DFT results

[r2SCAN with spin–orbit coupling] triclinic C7H9ClN4O (P-1, No. 2): valence-band spin splitting = 0.00 meV, VB spin-splitting coefficient α = 0.00 eV Å, spin-orbit-induced spin splitting in the conduction band = 0.00 meV, linear spin-splitting coefficient of the conduction band = 0.00 eV Å
[r2SCAN+U] NiSeO2 (P1): splitting between the top valence band and the next same-spin band = 0.13 eV
[r2SCAN+rVV10 shifted to the HSE06 gap] monoclinic GdAt2Cl (C2/m, No. 12): absorption threshold for vertical transitions at α = 1 μm⁻¹ = 3.52 eV, calculated E_onset − Eg = 0.32 eV, absorption threshold for vertical transitions at α = 10 μm⁻¹ = 4.44 eV, absorption coefficient at 589 nm from direct transitions = 0.00 per μm, photovoltaic efficiency limit of a 0.5 μm film from direct optical transitions = 1.2 %
[r2SCAN] Zr2FeCu (Fm-3m): mean atoms-in-molecules (AIM) basin volume for Zr = 15.2 Å^3, mean atoms-in-molecules (AIM) basin volume for Fe = 19.6 Å^3, mean atoms-in-molecules (AIM) basin volume for Cu = 17.9 Å^3